Calculated properties

r2SCAN predicts that GeO2, doped with 10^15 cm⁻³ Al, grown at 1050 °C with anion share 1 and 10^0 bar of hydrogen, annealed at 1000 °C (remark: hydrogen from H2 or its compound with the anion, whichever gives it the lower chemical potential) has a Fermi level at 300 K of 0.275 eV, a log10 of the solubility per cm³ of 20.54 and a supersaturation of -2.42 eV.